First-principles data

ordered Ga0.5Al0.5Sb (P-4m2, No. 115), molybdenum at the gallium position, atomically ordered alloy; r²SCAN+rVV10 with HSE06 band edges (remark: a further charge may be stable); q_max (stable charge states): 1 e
ordered Mg0.75Cd0.25Te (P-43m, No. 215), gallium at the cadmium position, atomically ordered alloy; DD-RSH-CAM (remark: this method missed its lab check); q_max (stable charge states): 1 e; minimum stable charge state: -1 e
B3 aluminum antimonide, rhodium at the aluminum position; r²SCAN+rVV10 with HSE06 band edges (remark: a charge may not be stable); q_max (stable charge states): 2 e
zinc-blende ZnS (F-43m), interstitial B; DD-RSH-CAM (remark: a lower state may be missing; a further charge may be stable; this method missed its lab check); q_max (stable charge states): 3 e; minimum stable charge state: -1 e
rhombohedral antimony telluride (R-3m, No. 166), platinum at the antimony position; HSE06 (remark: a charge may not be stable; a further charge may be stable; this method missed its lab check); q_max (stable charge states): 1 e
Al7BN8 (Cm, No. 8), chromium at the boron position, atomically ordered alloy; HSE06 (remark: this method missed its lab check); q_max (stable charge states): 1 e
ordered Ga0.75Al0.25P (P-43m, No. 215), argon at an interstitial site, atomically ordered alloy; r²SCAN with HSE06 band edges (remark: the carriers may be the host's own; a lower state may be missing); q_max (stable charge states): 2 e; minimum stable charge state: 0.00 e
BiSbTe3 (P2/m, No. 10), tin at the tellurium position, ordered alloy, 2n site with mixed 1 Sb / 2 Bi coordination, mean neighbour distance 3.04 Å; HSE06 (remark: a charge may not be stable; a further charge may be stable; this method missed its lab check); q_max (stable charge states): 2 e
rutile germanium dioxide, bismuth at the germanium position; DD-RSH-CAM (remark: this method missed its lab check); q_max (stable charge states): 1 e; minimum stable charge state: -1 e
ordered AlSb0.5As0.5 (P-4m2, No. 115), tellurium at the antimony position, atomically ordered alloy; HSE06 (remark: this method missed its lab check); q_max (stable charge states): 1 e; minimum stable charge state: 0.00 e
zincblende gallium antimonide (F-43m, No. 216), platinum at the gallium position; HSE06 (remark: a further charge may be stable); q_max (stable charge states): 0.00 e
ordered In0.25Al0.75As (P-43m, No. 215), boron at the arsenic position, atomically ordered alloy; HSE06; q_max (stable charge states): 0.00 e; minimum stable charge state: -2 e
inverse spinel zinc orthostannate (P4_122, No. 91), arsenic at the zinc position, Wyckoff 4a site, 6-fold coordinated by O, mean neighbour distance 2.13 Å; r²SCAN with HSE06 band edges (remark: a further charge may be stable); q_max (stable charge states): 3 e; minimum stable charge state: 1 e
ordered PbZr0.5Ti0.5O3 (R3m, No. 160), platinum at an interstitial site; HSE06 (remark: a lower state may be missing; a further charge may be stable; this method missed its lab check); q_max (stable charge states): 4 e; minimum stable charge state: 0.00 e
antimonselite (antimony selenide), germanium at the selenium position, 4c site, 3-fold coordinated by antimony, average site–Sb distance 2.87 Å; DD-RSH-CAM (remark: a further charge may be stable); q_max (stable charge states): 4 e; minimum stable charge state: -2 e
MgZnO2 (Pmc21), B on Zn's site, an ordered alloy; r²SCAN with HSE06 band edges (remark: this method missed its lab check); q_max (stable charge states): 1 e; minimum stable charge state: 0.00 e